Simulation summary

With r²SCAN+rVV10, we obtain for a top Al atom (originally bonded to 6 F) carrying 2 OH (the surface has 2 F fewer) on α-AlF3(01-12) at its sixfold site (1.92 nm² cell) a Bader charge on Al of 2.64 e, a total Bader charge of the ligands of -1.68 e, an Al atom outward displacement of 0.08 Å, a shortest Al–surface bond length of 1.87 Å and a number of remaining Al–surface bonds of 3.